Computed values

An In atom (bonded to 6 O at 2.05 to 2.36 Å) in In-Ga-Zn oxide (amorphous, 10:1:1 metal atomic ratio) (pristine, quenched model 4) was studied in HSE06 on r2SCAN geometries (remark: such values missed their lab check, which had only other elements; a learned potential made the glass), where its ¹¹⁵In quadrupolar coupling constant C_Q equals 192 MHz.
Within rev-vdW-DF2//r2SCAN+rVV10, the etch step (*O)3Si(OH) + HF(g) → (*O)3SiF + H2O(g) (HF replacing OH, with a neighbouring group of the surface as the proton's relay) on α-quartz SiO2(10-10) with 7.6 vicinal silanols per nm² (simulation cell of 1.31 nm²) (remark: not checked against measurements) is found to have a binding energy of the reactant to the surface (negative if bound) of -0.63 eV, a ΔE_rxn with reactants and products at infinite separation of 0.05 eV, a relative energy of the adsorbed product state (separated reactants = 0) of -0.28 eV and a desorption energy of the gas-phase product of 0.33 eV.
gas-phase ion-pair production with cation rearrangement (e⁻ + C3F6 → CF3CCF2⁺ + F⁻ + e⁻) (parent molecule: hexafluoropropene) was studied in CCSD(T)//ωB97X-D3(BJ) (remark: not checked against measurements), where its thermodynamic energy threshold E_thr at 0 K equals 9.62 eV.
A surface Ir atom (bonded to 9 Ir, and to C and Mg of the adsorbate; 0.1 Å above the adsorbate-free surface's top heavy atom) beside intact adsorbed MgCp2 on clean Ir(111) (coverage 0.98 × 10¹⁴ cm⁻²) was studied in r2SCAN on r2SCAN+rVV10 geometries (remark: partly dissociated, with a bond stretched by over 18%), where its Bader atomic charge q(Ir) in the electronic ground state equals 0.01 e and its Q_Bader of Ir (final state, incl. core-hole charge) equals -0.15 e.
Within r2SCAN, an O atom (bonded to 1 Ga and 2 Zn; 3.00 Å from the defect) at interstitial H (charge +1; as a hydroxyl; nearest metals In at 2.5 Å, Zn at 2.5 Å, Zn at 2.5 Å, Ga at 2.9 Å and In at 3.2 Å) in In-Ga-Zn oxide (amorphous, 1:1:2 metal atomic ratio) (remark: such values missed their lab check; a learned potential made the glass) is found to have a ¹⁷O quadrupolar coupling constant C_Q of 4.34 MHz and an EFG asymmetry parameter η of 0.80.
Within r2SCAN, As_Si in β-Si3N4 (net charge -3 e) (remark: such values missed their lab check; the frozen core may make Si's shifts 10 to 20% too large) is found to have a Si 2p XPS binding energy shift from the pristine host (initial-state approximation, one atom 2.6 Å away from the defect center) of -1.83 eV, an initial-state contribution to the Si 2p XPS binding-energy shift from the pristine crystal, averaged over 2 atoms 2.8 Å from the defect centre of -1.49 eV, a Si 2p XPS binding energy shift from the pristine host (initial-state approximation, one atom 2.9 Å away from the defect center) of -1.68 eV, a Si 2p XPS binding energy shift from the pristine host (initial-state approximation, one atom 3.0 Å away from the defect center) of -2.20 eV, a Si 2p XPS binding energy shift from the pristine host (initial-state approximation, one atom 3.2 Å away from the defect center) of -2.23 eV and a Si 2p XPS binding energy shift from the pristine host (initial-state approximation, one atom 3.7 Å away from the defect center) of -2.27 eV.
AlN(10-10), with one NH2 on each top Al and one H on each top N, after adsorbing 2.2 HF per nm² (surface area of 0.93 nm² per cell) was studied in r2SCAN+rVV10, where its pre-modification mean Bader charge of surface Al that becomes bonded to 1 added F equals 2.51 e, its avg. Bader partial charge, surface Al carrying 1 added F, after modification equals 2.53 e, its pre-modification average Al–N back-bond distance (bonds that remain unbroken) at surface Al sites that bind 1 added F equals 1.898 angstrom and its mean Al–N back-bond length after modification, intact back bonds of surface Al bonded to 1 added F equals 1.877 angstrom.
Within r2SCAN with a full core hole, the mean spectrum of 8 random O atoms in a-InGaZnO4 (cooling rate 3 K/ps) (pristine, quenched model 1, 1 eV broadening, energies calibrated against the measured ZnO peak) (remark: not checked against measurements; a learned potential made the glass) is found to have a maximum cross section σ_max of the sole O K-edge absorption peak of 0.97 Mb.
Within r2SCAN+rVV10, a surface Zr atom (bonded to 5 O, and to F of the adsorbate; 1.4 Å below the adsorbate-free surface's top heavy atom) beside reacted XeF2 (split into Xe (on Zr) and 2 × F (on Zr)) on clean (-111) face of ZrO2 in the monoclinic phase (coverage 0.75 × 10¹⁴ cm⁻²) (remark: other products may be lower) is found to have a shortest Zr-O bond distance of 2.01 angstrom, a maximum Zr–O bond length of 2.15 angstrom and a d(Zr–F_ads) of 2.02 angstrom.
The reaction [C4H12NSi]* + Mo(C6H6)2 → [C4H12NSi]Mo(C6H6)* + C6H6 at a full inhibitor layer of bis(dimethylamino)dimethylsilane (bound by SiMe2(NMe2)2 + H* → SiC4H12N* + C2H7N; 1.8 per nm²) on amorphous Al2O3 with 7.2 OH per nm² (1.11 nm² cell) was studied in optB88-vdW//r2SCAN+rVV10 (remark: not checked against measurements; from a constrained structure, not a true saddle; one patch of a glass that a learned potential made; the slab has a lower form; the true top may be higher), where its surface reaction barrier starting from the adsorbed state equals 2.30 eV.
Within ωB97X-D3(BJ), gaseous GaCl3(NCMe) (name: (acetonitrile)trichlorogallium) is found to have a charge on the Ga atom from Hirshfeld population analysis (HPA) of 0.43 e, a net charge on each Cl atom from Hirshfeld population analysis of -0.25 e and a Hirshfeld charge on the acetonitrile ligand of 0.30 e.
Within optB88-vdW//rev-vdW-DF2, Al(acetylacetonato)(CH3)2 on a (0001)-oriented Co substrate (acac: acetylacetonate) (remark: the same calculation in rev-vdW-DF2 missed its lab check on binding energies) is found to have an adsorption Gibbs free energy ΔG_ads(T, p) at T = 200 °C and p = 10 Pa, harmonic approximation of 0.25 eV, an adsorption Gibbs free energy ΔG_ads(T, p) at T = 300 °C and p = 10 Pa, harmonic approximation of 0.58 eV and an adsorption Gibbs free energy ΔG_ads(T, p) at T = 400 °C and p = 10 Pa, harmonic approximation of 0.91 eV.